DFT results

Formula, Symmetry, Case, Theory, Remark, Result
GaInMgN4Sn, Pm, -, DFT (PBEsol), -, average distance from Ga to its 4 nearest neighbors 1.978 Å; average distance from In to its 4 nearest neighbors 2.156 Å
β-silicon nitride, -, "neutral silicon monovacancy (VSi), supercell of 28 atoms, under nitrogen-rich conditions", DFT (PBEsol), -, ΔEf 8.97 eV
CNTaZr, R3m, "(11-20) face, 9.6 Å thick", MS2, doubtful: it includes the strain energy of another functional's geometry, surface energy 3.00 J m-2
lead sulfide, -, "(001) film, thickness of about 12 Å, with substitution of the outermost Pb by Hg", r²SCAN+rVV10, -, vacuum work function 5.60 eV